[HSE] Zn₃Au₂ in Fdd2, (100) slab, 9.2 Å thick layer (remark: doubtful: it includes the strain energy of another functional's geometry): specific surface energy = 0.71 J/m²
[GGA-PBEsol] In₃Se in R-3m, (11-20) slab, 5.9 Å thick layer: specific surface energy = 0.38 J/m²
[MACE-MPA-0 (machine-learned potential)] Sn₂Sc₆N in Fm-3m, (111) slab, 5.1 Å thick layer: specific surface energy = 0.99 J/m²
[GGA-PBEsol] ThCr2Si2-type Ru₂BaAs₂, (101) slab, 7.8 Å thick layer: specific surface energy = 1.43 J/m²
[PET-OMAD-S (machine-learned potential)] LiTlSe2 in I-42d, (110) surface, 10.5 Å film: specific surface energy = 0.35 J/m²
[GGA-PBEsol] AlNi₂V in P4/mmm, (110) slab, 9.3 Å thick layer: specific surface energy = 2.22 J/m²
[PET-MAD-S 1.6 (machine-learned potential)] Ag₃Rh₂Mg₄ in P-3m1, (10-10) slab, 7.7 Å thick layer: specific surface energy = 1.51 J/m²
[GGA-PBEsol] full-Heusler Fe₂TiSi, (110) slab, 4.0 Å thick layer (remark: doubtful): specific surface energy = 2.73 J/m²
[LDA] Fe₂Sr₂BaO₆ in I4/mmm, (101) slab, 7.6 Å thick layer (remark: not the ground state; doubtful: it includes the strain energy of another functional's geometry): specific surface energy = 1.12 J/m²
[PET-OMat-S (machine-learned potential)] Ti₆BP₂ in P-62m, (10-10) slab, 16.9 Å thick layer: specific surface energy = 1.98 J/m²
[rMS-RPBEl] SnAgNi₂ in Ama2, (100) slab, 8.8 Å thick layer (remark: doubtful: it includes the strain energy of another functional's geometry): specific surface energy = 0.93 J/m²
[MACE-MPA-0 (machine-learned potential)] Mn₅Nb₄Zr in P4/mmm, (110) slab, 4.3 Å thick layer: specific surface energy = 1.92 J/m²
[HSE] CeYbSe₃ in Cmcm, (100) slab, 8.0 Å thick layer (remark: doubtful: it includes the strain energy of another functional's geometry): specific surface energy = 0.72 J/m²
[AM05] scheelite-type LuVO4 in I41/a, (101) surface, 4.5 Å film (remark: doubtful: it includes the strain energy of another functional's geometry): specific surface energy = 0.67 J/m²
[r²SCAN] Rh₆Ca₂B in Fm-3m, (111) slab, 14.0 Å thick layer: specific surface energy = 1.61 J/m²
[MACE-MPA-0 (machine-learned potential)] TaRh6Pt5 in Cmmm, (010) surface, 11.6 Å film: specific surface energy = 1.97 J/m²